Simulation summary

formula  space group  system  method  remark  volume difference from the pure host crystal per gallium atom [Å³]
AlN  P63mc, No. 186  ordered alloy formed by replacing 1 out of every 6 Al atoms with Ga, hexagonal wurtzite, P31m-symmetric Al5GaN6 simulation cell with no net charge  r2SCAN  good to about 1 Å³  2.1
Mo  Im-3m, No. 229  ordered alloy formed by replacing 1 out of every 16 Mo atoms with Ga, charge-neutral Mo15Ga cell with Pm-3m symmetry  r2SCAN  good to about 1 Å³  -1.2